DFT results

Within r2SCAN+rVV10, Al4AsS3 in I4/mmm (uniaxially strained by +3.6% along [001]) is found to have a volume per atom of 17.5 A^3/atom.